Boltzmann equation in PET-MAD, on a structure that the potential relaxed and DFT didn't run on AlLuTeO₆ [P312], temperature: 300 finished: MLIP-BTE fraction of phonon thermal conductivity arising from intermode tunneling at 300 K = 1 %, relative weight of the four-phonon channel in the scattering of phonons that carry heat, from MLIP-based Boltzmann transport at 300 K = 5 %, MLIP-BTE mean free path Λ_50 at 50% thermal conductivity accumulation at 300 K = 50.7 nm
Boltzmann equation in PET-MAD, on a structure that the potential relaxed and DFT didn't run on OsPo₂ [Pa3̄], temperature: 300 finished: MLIP-BTE fraction of phonon thermal conductivity arising from intermode tunneling at 300 K = 2 %, relative weight of the four-phonon channel in the scattering of phonons that carry heat, from MLIP-based Boltzmann transport at 300 K = 10 %, MLIP-BTE mean free path Λ_50 at 50% thermal conductivity accumulation at 300 K = 49.4 nm
Boltzmann equation in PET-MAD, on a structure that the potential relaxed and DFT didn't run on NaMgSb [F-43m], temperature: 300, grain: 50 finished: MLIP-BTE fraction of phonon thermal conductivity arising from intermode tunneling at 300 K = 2 %, relative weight of the four-phonon channel in the scattering of phonons that carry heat, from MLIP-based Boltzmann transport at 300 K = 7 %, MLIP-BTE mean free path Λ_50 at 50% thermal conductivity accumulation at 300 K = 47.4 nm, mean LTC in 50 nm grains at 300 K from Boltzmann transport calculations using a machine-learned force field = 2.72 W/m-K
Boltzmann equation in PET-MAD, on a structure that the potential relaxed and DFT didn't run on CaBrCl [Pnma], temperature: 300 finished: MLIP-BTE fraction of phonon thermal conductivity arising from intermode tunneling at 300 K = 20 %, relative weight of the four-phonon channel in the scattering of phonons that carry heat, from MLIP-based Boltzmann transport at 300 K = 11 %, MLIP-BTE mean free path Λ_50 at 50% thermal conductivity accumulation at 300 K = 10.9 nm
Boltzmann equation in PET-MAD, on a structure that the potential relaxed and DFT didn't run on GaZn₂CuS₄ [I4̄2m], temperature: 300 finished: MLIP-BTE fraction of phonon thermal conductivity arising from intermode tunneling at 300 K = 1 %, relative weight of the four-phonon channel in the scattering of phonons that carry heat, from MLIP-based Boltzmann transport at 300 K = 17 %, MLIP-BTE mean free path Λ_50 at 50% thermal conductivity accumulation at 300 K = 233.2 nm
Boltzmann equation in PET-MAD, on a structure that the potential relaxed and DFT didn't run on LaNaSe₂ [I4₁/amd], temperature: 300 finished: MLIP-BTE fraction of phonon thermal conductivity arising from intermode tunneling at 300 K = 4 %, relative weight of the four-phonon channel in the scattering of phonons that carry heat, from MLIP-based Boltzmann transport at 300 K = 17 %, MLIP-BTE mean free path Λ_50 at 50% thermal conductivity accumulation at 300 K = 52.6 nm
Boltzmann equation in PET-MAD, on a structure that the potential relaxed and DFT didn't run on BiBaRb [Pnma], temperature: 300 finished: MLIP-BTE fraction of phonon thermal conductivity arising from intermode tunneling at 300 K = 10 %, relative weight of the four-phonon channel in the scattering of phonons that carry heat, from MLIP-based Boltzmann transport at 300 K = 11 %, MLIP-BTE mean free path Λ_50 at 50% thermal conductivity accumulation at 300 K = 12.4 nm
Boltzmann equation in PET-MAD, on a structure that the potential relaxed and DFT didn't run on GaTaO4 [Pbcn], temperature: 300 finished: MLIP-BTE fraction of phonon thermal conductivity arising from intermode tunneling at 300 K = 8 %, relative weight of the four-phonon channel in the scattering of phonons that carry heat, from MLIP-based Boltzmann transport at 300 K = 5 %, MLIP-BTE mean free path Λ_50 at 50% thermal conductivity accumulation at 300 K = 39.2 nm, BTE-calculated a-axis lattice thermal conductivity κ_L at T = 300 K using a machine learning potential (MLP) = 9.62 W/m-K, κ_L along b at 300 K (BTE, MLIP) = 6.64 W/m-K, c-axis lattice thermal conductivity at 300 K from the Boltzmann transport equation with a machine-learned potential = 10.23 W/m-K